At the r2SCAN+D3(BJ) level, ordered Ga0.5Al0.5S (space group P-6m2, No. 187) shows a formation energy of -1.0 eV per atom. According to HSE, HfTaNi2Ge4 (space group P4mm, No. 99) (remark: doubtful: the cells may be in different spin or electronic states, so their differences needn't come from the stated change) has a density of states within about 0.2 eV of the Fermi level of 0.579 states/eV per atom. At the HISS level, NiAu (space group P4/nmm, No. 129) (remark: doubtful: the cell isn't fully relaxed) shows a density of states within about 0.2 eV of the Fermi level of 0.305 states/eV per atom, a spin polarisation near the Fermi level of -31.86 % and a largest spin moment on one atom of 1.131 μB. According to PET-OMat-S+D3(BJ) (machine-learned potential), Hf2ZrS2Se4 (space group C2/m, No. 12) ((001)-plane biaxial strain: -3%, cell clamped out of plane) (remark: without LO-TO splitting) has a highest zone-center phonon of 320 cm⁻¹. At the HSE level, BaSrCuGe (space group R3m, No. 160) shows a calculated band gap of 0.0 eV. According to r²SCAN, ordered SrBr0.75Cl1.25 (space group Pm, No. 6) has a static dielectric constant of 6. At the LDA level, LiSn2I5 (space group C2) shows a lowest optical phonon at the zone centre (negative if imaginary) of 19.31 cm⁻¹. According to r2SCAN+SOC, Nb4B2SnTe (space group P-6m2, No. 187) (uniaxially strained by +2.4% along [11-20], zero transverse strain) has a calculated band gap of 0.0 eV. At the r²SCAN level, KAgF6 (space group R-3m, No. 166) (pressure: 6 GPa) shows a lattice constant a of 7.198 Å, a lattice constant c of 6.801 Å, a density of 4.260 g/cm³, a mean distance to the nearest neighbour of 1.976 Å, a shortest distance from Ag to its first shell of neighbours of 1.879 Å and a longest distance from Ag to its first shell of neighbours of 1.879 Å. At the r²SCAN level, RbIn2TlSe4 (space group P-6m2, No. 187) shows a formation energy of -0.8 eV per atom. At the GGA-PBEsol level, WMoSiGe3 (space group Cm, No. 8) shows a formation energy of -0.2 eV per atom. At the HSE12s level, ordered Hg0.5Cd0.5Se (space group R3m, No. 160) shows a calculated smallest direct gap of 0.567 eV.